1. Al3Cu6Sr2Ba (C2/m): r2SCAN meta-GGA highest zone-centre vibration of the computed cell 322.6 cm⁻¹, energy of mixing from BaCu2Al and SrCu2Al in the R-3m structure 3.593 meV/atom